We ran r2SCAN+rVV10 on rhombohedral TlRh2SbO6 (R-3) and found that its Young's modulus is 84 GPa.
We ran r2SCAN+rVV10 on K3Au3Bi2 (R-3m) and found that its Young's modulus is 31 GPa.